Computed values

We ran TASK on C20H10N2 (space group P-1) (1.5 GPa) and found that its CBM effective mass is 2.60 m_0.
We ran r²SCAN on CsScSSe (space group R3m) and found that its CBM effective mass is 0.55 m_0.
We ran vdW-DF-C09 on Al4AsSb3 (space group I-42m) and found that its CBM effective mass is 0.18 m_0.
When ZnSe (zinc(II) selenide) (space group P4_2/mnm) (biaxially strained by +1.5% in the (100) plane) is calculated with r²SCAN, the CBM effective mass is 0.14 m_0. Experiment gives unstrained ZnSe (F-43m) an electron mass of 0.16 m_e (zone-centre band edge, estimated for 0 K).
We ran r2SCAN+D3(BJ) on C6H3I2NO3 (space group P-1) (remark: doubtful) and found that its CBM effective mass is 3.93 m_0.
We ran HSE06 on AgAuB2S4 (space group I-4) and found that its CBM effective mass is 0.36 m_0.
When LaSc3O6 (space group Imm2) is calculated with PBEsol, the CBM effective mass is 1.68 m_0.
When K2Al2S3Te (space group C2) is calculated with N12-SX, the CBM effective mass is 0.31 m_0.
We ran HISS on C10H8N6 (space group P21) (at 1.5 GPa) and found that its CBM effective mass is 3.35 m_0.
When B2PAs (space group I-42d) is calculated with PBEsol, the CBM effective mass is 0.30 m_0.
We ran TASK on Mg2YBiO6 (space group R3) and found that its CBM effective mass is 0.79 m_0.
When MgZnO2 (space group P3m1) (uniaxially strained by -3% along [11-20]) is calculated with PBEsol, the CBM effective mass is 0.25 m_0.
When In2O3 (space group C2/m) (at 8 GPa) is calculated with PBEsol, the CBM effective mass is 0.14 m_0. In experiments on In2O3 (Ia-3) at ambient pressure, the electron mass is 0.3 m_e (crystalline).
When CdZn4SeTe4 (space group Cm) (+2.4% [0001]/[1-100] shear strain) is calculated with r²SCAN, the CBM effective mass is 0.13 m_0.
We ran r²SCAN on Mg2GeS4 (space group P-3m1) and found that its CBM effective mass is 0.30 m_0.
When InAlO3 (space group R3c) (-1.5% (0001) biaxial strain, out-of-plane dimension fixed) is calculated with r²SCAN, the CBM effective mass is 0.33 m_0.
We ran r2SCAN+D3(BJ) on C2H12Ga2N2 (space group P2_1/c) (remark: doubtful) and found that its CBM effective mass is 1.09 m_0.
When C17H22B10 (space group P-1) (2 GPa) is calculated with r2SCAN+D4, the CBM effective mass is 3.50 m_0.
When C2H4O2SSe (space group Pc) is calculated with LDA, the CBM effective mass is 0.99 m_0.
We ran LDA on C4H5BrN2O (space group P-1) (at 3 GPa) (remark: doubtful) and found that its CBM effective mass is 2.31 m_0.
When C52H46S4 (space group P-1) is calculated with r2SCAN+rVV10 (remark: doubtful), the CBM effective mass is 2.34 m_0.
When CsInS2 (space group R-3m) is calculated with HSE06, the CBM effective mass is 0.23 m_0.
We ran r2SCAN+rVV10 on Pb4CdSe2Te3 (space group I4mm) and found that its CBM effective mass is 0.16 m_0.
When C12H18Cd2Cl4N6Te2 (space group P-1) is calculated with PBEsol+D3(BJ) (remark: doubtful), the CBM effective mass is 4.98 m_0.